First-principles data

With r2SCAN+rVV10, we obtain for cubic SnFrBr3 (#221) a calculated smallest direct gap of 0.48 eV, a calculated E_gap with SO coupling of 0.13 eV and a calculated direct band gap with SOC of 0.13 eV. With DFT-HSE06, we obtain for SrFeF6 (P-1) a calculated smallest direct gap of 2.09 eV. With DFT-HSE06, we obtain for triclinic C10H22Cl2N2O4 (#2) a calculated smallest direct gap of 6.63 eV and a calculated E_gap with SO coupling of 6.63 eV. Calculations on Pb3Al2F12 (P21/c) with DFT-r2SCAN yield a calculated smallest direct gap of 5.78 eV and a calculated E_gap with SO coupling of 5.19 eV. Calculations on triclinic AsS2 (#2) with r2SCAN+rVV10 yield a calculated smallest direct gap of 1.82 eV. With DFT-HSE06, we obtain for Ca2HfSnO6 (P21/c) a calculated smallest direct gap of 6.20 eV, a calculated E_gap with SO coupling of 6.10 eV and a calculated direct band gap with SOC of 6.19 eV. Calculations on monoclinic PaHg2Br4 (#12) with DFT-HSE06 yield a calculated smallest direct gap of 1.38 eV. With DFT-HSE06, we obtain for trigonal UPbCl6 (#163) a calculated smallest direct gap of 3.13 eV. Calculations on monoclinic Na3ReO6H2 (#11) with DFT-HSE06 yield a calculated smallest direct gap of 4.33 eV, a calculated E_gap with SO coupling of 4.26 eV and a calculated direct band gap with SOC of 4.30 eV. With DFT-HSE06, we obtain for rhombohedral BiFrSe2 (#166) a calculated smallest direct gap of 1.94 eV, a calculated E_gap with SO coupling of 1.05 eV and a calculated direct band gap with SOC of 1.34 eV. Calculations on rhombohedral Cr3Na3GeSe8 (#166) with DFT-HSE06 yield a calculated smallest direct gap of 0.63 eV. Calculations on monoclinic SnMnPb2Cl8 (#10) with r2SCAN+U+rVV10 yield a calculated smallest direct gap of 3.23 eV and a calculated E_gap with SO coupling of 2.75 eV. Calculations on monoclinic VCoRbSe3 (#11) with DFT-HSE06 yield a calculated smallest direct gap of 1.10 eV. Calculations on triclinic AuNpP2O8 (#2) with r2SCAN+U yield a calculated smallest direct gap of 0.60 eV and a calculated E_gap with SO coupling of 0.34 eV. Calculations on HfS2I2 (C2/m) with DFT-HSE06 yield a calculated smallest direct gap of 2.43 eV, a calculated E_gap with SO coupling of 2.18 eV and a calculated direct band gap with SOC of 2.28 eV. Calculations on cubic PdZnCs2F6 (#225) with DFT-HSE06 yield a calculated smallest direct gap of 3.46 eV.